Calculated properties

GaAlP2 [Cm] was studied in AM05 (remark: doubtful: it includes the strain energy of another functional's geometry), where its energy of formation equals -0.46 eV/atom.